compound, system, functional, remark, result
Cl on N's site in a stack of amorphous HfO2 between TiN(001) electrodes with 5.2 more O per nm², "in the interfacial atomic layer of the electrode at interface 1, 1 Hf and 5 Ti nearest neighbours, areal density 8.6×10¹³ cm⁻²", LAK, one site in one model; includes another atom's leaving its site; not checked against measurements, "E_form (EF = electrode Fermi level, μ referenced to molecular Cl2 and N2) 1.31 eV"
N vacancy in a TiN(001)/amorphous ZrO2/TiN(001) stack with 5.2 more O per nm², "outermost electrode layer at interface 1, site coordinated by 5 Ti, 8.6×10¹³ cm⁻²", LAK, one site in one model; the defect moves or rebonds away from this site; includes another atom's leaving its site; includes a wider rearrangement of the stack; not checked against measurements, "ΔEf at the gate-electrode Fermi level, N2 molecules as reference -1.08 eV"